Calculated properties

compound & system & method & remark & E(heaped or upright) − E(flat-lying) [eV] \\
\hline
4-atom Co cluster on bare CoSi2(111), ending in a Si-Co-Si trilayer & unreacted with the surface & RPBE & the same calculation in r2SCAN+rVV10 missed its lab check; the flat form isn't level & 3.87 \\